DFT results

## Ba₃CaTe₂S₃ [P6₃/m, #176], temperature: 600, bands: hse06, carriers: electrons, doping: 19
r²SCAN's bands fitted to HSE06's (with spin-orbit coupling) results
band gap of the bands used, in HSE06 with spin-orbit coupling: 0.93 eV

## MoReB [Fmmm, #69]
r²SCAN results
volume: 11.8 Å³/atom

## Cs₄Te₃S₃ [P1, #1]
r²SCAN results
electronic permittivity by r2SCAN: 5.24

## Th₅OsTe₄ [P4/m, #83]
r²SCAN+rVV10 results
remark: the magnetic order is undecided
net moment: 0.23 μB/atom

## GeTe2 [Ibam]
HSE06 results
calculated band gap: 0.00 eV
measured: GeTe2 (phase not stated): optical gap = 0.81 eV (film, annealed at 160 °C, partly crystallised, Tauc plot)

## antiperovskite Ba₃SnO, (211) face
r²SCAN+rVV10 results
work function: 2.16 eV

## lutetium tungstate (Lu₂W₃O₁₂) [Pbcn, #60]
r²SCANh results
remark: without LO-TO splitting
top optical phonon: 1041 cm-1

## CdSiSb₂ [I4̄2d, #122], temperature: 300
Boltzmann equation in PET-MAD, on a structure that the potential relaxed and DFT didn't results
mean lattice thermal conductivity at 300 K by the Boltzmann equation in a learned potential: 7.87 W/(m K)
lattice thermal conductivity in its best direction at 300 K by the Boltzmann equation in a learned potential: 8.03 W/(m K)
lattice thermal conductivity in its worst direction at 300 K by the Boltzmann equation in a learned potential: 7.55 W/(m K)
ratio of the best direction's lattice thermal conductivity to the worst's at 300 K by the Boltzmann equation in a learned potential: 1.06
mean lattice thermal conductivity with one isotope of each element at 300 K by the Boltzmann equation in a learned potential: 8.02 W/(m K)
mean width of the phonons, as a share of their frequency, at 300 K by the Boltzmann equation in a learned potential: 0.73 %